Computed values

Formula; Symmetry; System; Theory; Calculated band gap E_g [eV]
HfNb₃O₈; #47; constrained to the Nb₃VO₈ lattice; GGA-PBEsol; 0.00